Computed values

Task: estimate the rev-vdW-DF2 result for the reaction Al(CH3CH(CH2)CH3)2(CH3)* → Al(CH3CH(CH2)CH3)(CH3)* + CH3CH(CH2)CH3* on Al-terminated Al3Ti(110) (remark: this method puts whole depositions too far uphill).
Answer: ΔE of reaction with adsorbates at infinite separation -0.30 eV

Task: estimate the RPBE//rev-vdW-DF2 result for CCCHCHCC* → CCHCHCC* + C* on Mo(110) (remark: not checked against measurements).
Answer: ΔE of reaction with adsorbates at infinite separation 0.11 eV

Q: What does r2SCAN meta-GGA give for an In atom (bonded to 5 O; 3.97 Å from the defect) at an O vacancy (charge +2; the missing O was bonded to 2 In, 1 Ga and 1 Zn; nearest metals Ga at 2.1 Å, In at 2.3 Å, Zn at 2.5 Å, In at 2.7 Å and Ga at 3.6 Å) in amorphous 1:3:2 indium-gallium-zinc oxide (remark: not checked against measurements; a learned potential made the glass; includes a lasting rearrangement of the glass; without the cell's charged background, about 0.2 eV higher per unit of positive charge; with the core hole its sign may differ)?
A: The In 1s XPS binding energy shift (initial-state approximation) referenced to the mean of all In sites in the defect-free film is 0.12 eV and the In 1s binding energy shift in the initial-state approximation, relative to the same atom without the defect is -0.19 eV.

Task: estimate the r²SCAN+rVV10 result for an N atom (bonded to 3 H, and to Hf of the surface) of intact adsorbed NH3 on a-HfO$_{2}$ (6.7 OH/nm²) (coverage = 0.84/nm2) (remark: one small patch, and a learned potential made the glass).
Answer: shortest N–H bond 1.01 Å, d$_{max}$(N–H) 1.02 Å, N–Hf bond length to the surface 2.42 Å and Δz above the uppermost heavy atom of the adsorbate-free surface -1.4 Å

Q: What does CCSD(T)//ωB97X-D3(BJ) give for ReO⁺ formation from gas-phase ReOF (e⁻ + ReOF → ReO⁺ + F + 2e⁻) (remark: not checked against measurements; some of this molecule's thresholds have a large triples correction; a ground state's spin is unsure)?
A: The 0 K thermochemical threshold energy is 14.27 eV.

Task: estimate the r²SCAN+rVV10 result for the reaction Al* + 3 F* + 3 CH3OH(g) → Al vacancy + Al(OCH3)3(g) + 3 HF(g) at a top Al atom (originally bonded to 2 O and 2 F) on amorphous Al2O3 with 7.2 F per nm² (1.11 nm² cell) (remark: this method missed its lab check on which materials etch; one patch of a glass that a learned potential made; the surface is metastable, as it has a lower form).
Answer: total reaction energy per atom removed 4.88 eV

Q: What does vdW-DF2 give for H2 adsorbed on bare Rh(111) (coverage 1.01 per nm², reacted: split into 2 × H (on Rh), 1 H-H bond opened) (remark: the same calculation in r2SCAN+rVV10 missed its lab check; other products may be lower)?
A: The ΔE$_{ads}$, reactive, from the gas phase (exothermic < 0) is -0.42 eV.

Q: What does transition-state theory on ωB97M-V//PBE0-D3(BJ) give for the gas-phase reaction Hf(MeCp)(OtBu)3 → Hf(MeCp)(OH)(OtBu)2 + Me2C=CH2 (remark: not checked against measurements)?
A: The log10 k$_{uni}$ (s⁻¹) in the high-pressure limit at 200 °C is -14.9, the log10 k$_{uni}$ (s⁻¹) in the high-pressure limit at 300 °C is -9.9 and the log10 k$_{uni}$ (s⁻¹) in the high-pressure limit at 400 °C is -6.4.